At the HSE06 hybrid DFT level, Ti3SeBr4Cl3 in P3, no. 143 shows a calculated least direct gap of 2.38 eV.
According to r2SCAN meta-GGA, Sr5Pd6P6 in Pmma has a formation energy of -1.07 eV/atom.